DFT results

Crystal  System  Functional  Remark  Bader effective charge of the Hf being attacked [e]  Partial charge (Bader) on the leaving N [e]  Bader charge of the molecule-derived Cl [e]  q_Bader(transferred H) [e]
Hf2Si2O5N2 in the amorphous state  reaction Hf-N + HCl → Hf-Cl + H-N of one molecule with one Hf-N bond, at one 2.01 Å bond picked for a low transition state, with the attacked Hf bonded to 3 O and 2 N, and the leaving N to 4 Hf at angles of 96°, 103° and 151° to the bond, in the product  r2SCAN+rVV10  a learned potential made the glass; other bonds change too; the molecule falls apart with no barrier; the attacked bond doesn't fully break  2.48  -1.60  -0.73  0.36